Calculated properties

| Compound | Space group | System | Functional | Calculated bandgap [eV] |
|---|---|---|---|---|
| In$_2$AlN$_3$ | P3m1, No. 156 | +1.5% axial strain in the [0001] direction | r²SCAN | 0.60 |